Calculated properties

bare amorphous Al2O3, C atom (bonded to 2 H, C and Zn, and to Al of the surface) of intact adsorbed ZnEt2, coverage 0.90 per nm² by r²SCAN on r²SCAN+rVV10 geometries (remark: one small patch, and a learned potential made the glass; at best metastable, as a reacted form is lower; a bond of the surface opens) => Bader charge of C (ground state) -0.65 e, Bader charge of C (with the core hole, counting its charge) -1.32 e, adsorbate's gain of Bader electrons with the core hole (which overstates the charge transfer) 0.17
rutile SnO2, antimony–zinc defect pair (Sb(Sn)–Zn(Sn)), in its lowest form at each charge by HSE (remark: not checked against measurements) => relaxation volume (charge -1, Fermi level at the valence band top) -1.2 Å³, relaxation volume (charge -1, Fermi level at the conduction band bottom) -10.1 Å³, slope of the formation energy with tensile biaxial strain in the (001) plane (charge -1, Fermi level at the valence band top) 3 meV/%, slope of the formation energy with tensile strain under uniaxial stress along [100] (charge -1, Fermi level at the valence band top) 1 meV/%
the reaction RhCl2* → RhCl* + Cl* on Al/Rh-terminated RhAl(110) precovered with 7.9 CH per nm², 1.01 nm² cell by r²SCAN+rVV10//rev-vdW-DF2 (remark: this method puts whole depositions too far uphill; the surface itself rearranges; the search may have missed a lower arrangement of the layer) => reaction energy (each species adsorbed separately) 0.46 eV
PtAl2 [Fm-3m, No. 225], unsupported 0.79-nm-thick nanosheet with (100) faces, made, 5 atomic layers, both faces Al-terminated, 300 K, current along [001] by PBEsol + non-self-consistent spin-orbit coupling on rescaled r²SCAN geometries (remark: not checked against measurements) => ballistic conductance per width (Fermi level shifted by -0.2 eV) 6.96 G₀/nm, ballistic conductance per width (Fermi level shifted by -0.1 eV) 6.96 G₀/nm, ballistic conductance per width (Fermi level shifted by +0.1 eV) 7.00 G₀/nm, ballistic conductance per width (Fermi level shifted by +0.2 eV) 6.90 G₀/nm
F-terminated m-HfO2(-111) (18.3 F nm⁻²), ligand transfer F* + Htfac → tfac* + HF (tfac = trifluoroacetylacetonate), which hands tfac to a top Hf atom (originally bonded to 5 F and 3 O), 1.31 nm² cell by HSE06-D3(BJ)//r²SCAN+rVV10 (remark: not checked against measurements; includes a rearrangement after desorption; the starting site has a lower form; the surface is metastable, as it has a lower form) => desorption energy of the gaseous product -0.94 eV
gaseous W(CO)3(PH3), name: tricarbonyl(phosphine)tungsten by binary-encounter-Bethe (BEB) theory on G0W0 levels//ωB97X-D3(BJ) (remark: not checked against measurements) => total electron-impact ionization cross section at 8 eV 0.275 Å², total electron-impact ionization cross section at 10 eV 1.57 Å², total electron-impact ionization cross section at 12 eV 2.77 Å², total electron-impact ionization cross section at 15 eV 4.73 Å², total electron-impact ionization cross section at 20 eV 9.29 Å², total electron-impact ionization cross section at 30 eV 15.5 Å²
α-cristobalite SiO2(101) with a single-silanol density of 4.9 nm⁻², band of the antisymmetric N-C stretch of CH3 bonded to N (the highest in wavenumber of 3 such; one mode per cell) at the reacting site after the step Hf-O-H* + SiH(NMe2)3 → Hf-O-SiH(NMe2)2* + HNMe2 (earlier: HfCl4 binds at O-H and loses Cl as HCl, then H2O replaces the grafted group's Cl with OH, releasing HCl (three times)), 1.6 nm² cell by r²SCAN+rVV10 (remark: such values missed their lab check in r2SCAN+rVV10; the product may have lower forms) => harmonic wavenumber 1204 cm-1, harmonic wavenumber with D in place of H 1197 cm-1
Si(100)-(2×1):F with one F on each dimer atom, etch step (*Ge)(*Si)SiF2 + F(g) → (*Ge)SiF3 + *Si• (F• breaking the Si-Si back bond; once the site has reacted with 1 F2; Ge in place of one of the site's Si neighbours), 1.18 nm² cell by rev-vdW-DF2//r²SCAN+rVV10 (remark: not checked against measurements; the path was followed in a higher electronic state) => reaction energy (from the separated reactants to the product) -4.17 eV
reaction Al(iPr-amd)(C2H5)* → Al(iPr-amd)* + C2H5* on Al/Cu-terminated θ-CuAl2(101), iPr-amd: N,N'-diisopropylacetamidinate by optB88-vdW//rev-vdW-DF2 (remark: the same calculation in rev-vdW-DF2 missed its lab check) => activation barrier from the adsorbed reactant 0.86 eV
amorphous In-Ga-Zn oxide (In:Ga:Zn = 1:3:6), O atom (bonded to 1 In, 1 Ga and 2 Zn at 1.91 to 2.24 Å), defect-free, quenched sample 5 by LAK on r²SCAN geometries (remark: such values missed their lab check; a learned potential made the glass) => quadrupole coupling C_Q of ¹⁷O -3.86 MHz
reactant complex of the gas-phase ligand exchange Ti(N(CH3)2)2Cl2 + Zn(C2H5)2 → Ti(N(CH3)2)2(C2H5)Cl + Zn(C2H5)Cl, singlet by PBE0-D3(BJ)//ωB97X-D3(BJ) (remark: not checked against measurements) => enthalpy at 298 K relative to the separated reactants -28.9 kJ/mol
(0001) surface of β-Si3N4 bearing 6.0 NH2 and 6.0 NH per square nanometer, band of the N-H stretch of weakly hydrogen-bonded NH bonded to two Si (one mode per cell) at the reacting site after the step N-H* + MoCl5 → N-MoCl4* + HCl, 1.5 nm² cell by r²SCAN+rVV10 (remark: other bonds also changed, which the equation doesn't show; the product may have lower forms) => mean length of the stretching bonds 1.016 Å, Cartesian force constant between the bond's two atoms (along the bond) 40.1 eV/Å², hydrogen-bond length from H to N 2.57 Å
the reaction MoOCl3* → MoOCl2* + Cl* on Mo(110) precovered with 3.6 C2H5 per nm², 1.12 nm² cell by harmonic transition-state theory on r²SCAN+rVV10//rev-vdW-DF2 (remark: the same calculation in rev-vdW-DF2 missed its lab check on clean surfaces' barriers; the layer rearranges into a higher form than its reference, and a lower one may exist; may be too fast, as any rise to the separated fragments isn't counted; further bonds break past the saddle) => log10 of the reaction probability per collision from the gas (300 °C, if the layer doesn't block it) 0.0
an O vacancy with added H near the interface of Si4O5N2 on Si(001), 0.6 Å into the amorphous Si4O5N2 from interface 1 by HSE (remark: one site in one model; this method missed its lab check) => transition level above valence band of Si (+1/0) 0.36 eV, transition level above valence band of Si (0/-1) 0.58 eV
monolayer SnSe in the SnS structure, at +2% strain along the armchair axis with the other axis held, in a form that is relaxed from a start with the two planes slid opposite ways, and the metals close together between the chalcogens, on the polar form's lattice by r²SCAN+rVV10 (remark: not checked against measurements) => energy relative to the polar form 185.50 meV per 4-atom cell
Al(CH3CH(CH2)CH3)3 adsorbed on Al-terminated Ni2Al3(10-11) by optB88-vdW//rev-vdW-DF2 (remark: the same calculation in rev-vdW-DF2 missed its lab check on binding energies; some starts fell apart, so it may be short-lived) => harmonic free energy of adsorption at 10 Pa (200 °C) -0.12 eV, harmonic free energy of adsorption at 10 Pa (300 °C) 0.18 eV, harmonic free energy of adsorption at 10 Pa (400 °C) 0.47 eV
Ta2N [P-3m1, No. 164], unsupported 1.87-nm-thick nanosheet with (01-11) faces, made, 24 atomic layers, both faces Ta-terminated and cut 0.18 Å above the next N layer by RPBE on rescaled r²SCAN geometries => density of states at the Fermi level 0.609 states/(eV atom)
wurtzite AlN [P6_3mc, No. 186], gallium–yttrium defect pair (Ga(Al)–Y(Al)), charge +1, spin 1/2, about C1 symmetry, nucleus: N with 4 Al at 1.85 to 1.91 Å, 2.79 Å from the atom with the most spin by r²SCAN on HSE06 geometries (remark: in a test radical the isotropic part was over 25% off the all-electron value) => isotropic ¹⁴N hyperfine coupling a 4.02 MHz, axial ¹⁴N hyperfine coupling b (A∥ = a + 2b) 4.00 MHz
bilayer of α-In2Se3-type Al2Te3 (fourfold side down) on α-In2Se3-type Al2Te3 (fourfold side up) midway between AcBbA BcCaB and AcBbA CaAbC stacking, sites lettered from the bottom, anions in capitals by LDA (remark: not checked against measurements) => energy relative to AcBbA BcCaB stacking 19.70 meV per unit cell, interlayer spacing between the facing atomic planes 3.527 Å
monoclinic ZrO2 [P2_1/c, No. 14], scandium–tantalum defect pair (Sc(Zr)–Ta(Zr)), in its lowest form at each charge by HSEsol (remark: not checked against measurements) => relaxation volume (charge +1, Fermi level at the valence band top) -6.2 Å³, relaxation volume (charge +1, Fermi level at the conduction band bottom) -5.2 Å³
RuCl2(CO)3 on Ru(0001) with 3.9 preadsorbed Cl atoms per nm², 1.02 nm² cell by rev-vdW-DF2 (remark: the layer rearranges into a higher form than its reference, and a lower one may exist) => net Bader charge on the adsorbate -0.82 e, work function change on adsorption 0.39 eV, highest harmonic wavenumber of the adsorbate 2032 cm-1
interstitial oxygen near the interface between amorphous HfO2 and the underlying amorphous InGaZn4O7, 1.0 Å into the amorphous InGaZn4O7 from interface 2, bonded to 2 O at charge +2, bonded to 2 Hf + 1 Zn at charge -2 by TASK (remark: one site in one model; a metastable level in HSE06; the glass itself may hold the carrier; the defect moves or rebonds away from this site; not converged with the cell's size; its depth differs with its charge; the same calculation in HSE06 missed its lab check) => transition level above valence band of amorphous InGaZn4O7 (0/-1) 1.70 eV
orthorhombic Sb2Se3 [Pnma], interstitial Cl by r²SCAN+rVV10 with HSE06 band edges (remark: a lower state may be missing; the guest may have taken a host atom's site) => transition level above valence band (+3/+1) 0.37 eV, transition level below conduction band (+3/+1) 1.04 eV, transition level above valence band (+1/-1) 0.66 eV, transition level below conduction band (+1/-1) 0.75 eV
a shorted capacitor of wurtzite Al0.67Sc0.33N (0001) between Pt(111) electrodes, 8 cation planes thick, ordered alloy with zigzag chains of the rarer cation, fcc Pt strained to fit the film, abrupt single-domain model, polarized from bottom to top, with one N vacancy in the layer of cation plane 2 from the bottom, one per 55 Å², neutral cell, planes counted from the interface that the polarization points away from by r²SCAN+rVV10 (remark: not checked against measurements) => density of states at the Fermi level in cation plane 7 0.010 per eV per cation, density of states at the Fermi level in cation plane 8 0.018 per eV per cation
gaseous HfF4(SMe2), name: (dimethyl sulfide)tetrafluorohafnium by binary-encounter-Bethe (BEB) theory on G0W0 levels//ωB97X-D3(BJ) (remark: not checked against measurements) => total electron-impact ionization cross section at 100 eV 17.5 Å², total electron-impact ionization cross section at 200 eV 14.9 Å², total electron-impact ionization cross section at 500 eV 9.32 Å², total electron-impact ionization cross section at 1000 eV 5.80 Å²
gas-phase oxidative addition WCp2 + PH3 → WH(PH2)Cp2 by PW6B95-D3(BJ)//ωB97X-D3(BJ) (remark: the same calculation in ωB97M-V missed its lab check on transition metals' reaction enthalpies; strong spin-orbit coupling is left out) => reaction enthalpy at 298 K -175.3 kJ/mol
amorphous Al2O3 capped with amorphous HfO2, Hf atom (bonded to 1 H at 1.99 Å and 6 O at 2.09 to 2.20 Å; bonded to the added H; 1.4 Å into the amorphous HfO2 from the interface) at an O vacancy with added H (charge -1; 0.3 Å into the amorphous HfO2 from the interface) in a stack by PBEsol ΔSCF on HSE06 geometries (remark: atoms' shifts narrowly missed their lab check; one small model of the interface; includes a wider rearrangement of the stack; the frozen core made Hf's shifts 21% too large in test molecules) => core-level Hf 4f binding-energy shift (relative to the same atom without the defect) -0.43 eV, initial-state part of the Hf 4f shift (relative to the same atom without the defect) -0.03 eV, final-state (screening) part of the Hf 4f shift (relative to the same atom without the defect) -0.40 eV
second transition state in the aqueous cleavage of the Si-H bond of SiH(SiH3)(OH)-H (a cluster model of silicon) by F⁻, 3 further explicit waters, etchant at 1 mol/L, associative path; at this point: Si-H breaks and 2 H transfers by ωB97M-V/SMD//B3LYP-D4 => Si-H Wiberg bond order (bond to the leaving group) 0.23, intrinsic atomic orbital charge on the central Si 1.19 e, intrinsic atomic orbital charge on the leaving H -0.30 e
am-InGaZnO4, O vacancy with one H 2.9 Å away (charge 0; as H on metal; the missing O was bonded to 3 In and 1 Ga; the metals nearest to the vacant site are In at 1.8 Å, In at 2.2 Å, Ga at 2.2 Å, In at 3.4 Å and In at 3.6 Å) by LAK on r²SCAN geometries (remark: not checked against measurements; a learned potential made the glass; it may ionize in a larger cell; this form is never the stable one in HSE06) => standard deviation of the whole ESR pattern from In, Ga and H hyperfine splittings 235.7 mT, standard deviation of the whole ESR pattern from In, Ga and H hyperfine splittings (without the nucleus that adds most) 143.2 mT, participation ratio of the spin (as a share of a cell of about 170 atoms) 0.063
uncharged 180° domain wall in an NbOI2-type monolayer of NbOFCl (F above, Cl below), started between two pairs of chains, two walls per 4 cells by GGA-PBEsol (remark: not checked against measurements; the wall may be at a saddle, and functionals differ widely) => wall energy (negative if stripes are preferred) -0.27 meV/Å, wall width (from the steepest gradient between rows) 3.4 Å, peak polar displacement between the walls as a share of the uniform layer's 1.03
free-standing (101) slab of monoclinic (P21/c) Hf0.5Zr0.5O2 with 8 cation layers, Hf and Zr in alternate planes, with 3 H2O taken up on each face per 41 Å² cell by one-shot HSE06 on r²SCAN+rVV10 orbitals and geometries (remark: not checked against measurements) => energy relative to the bulk monoclinic (P21/c) phase and free H2O at 0 K 16.0 meV per cation
structurally amorphous V3Si, melt-quenched, begun with parallel moments, atoms at rest by LDA + Kubo-Greenwood on PBEsol geometries (remark: the same calculation in PBEsol missed its lab check on glasses; a learned potential made the glass) => residual resistivity of one spin channel alone (spin parallel to the starting moments) 300 μΩ cm, residual resistivity of one spin channel alone (spin antiparallel to the starting moments) 300 μΩ cm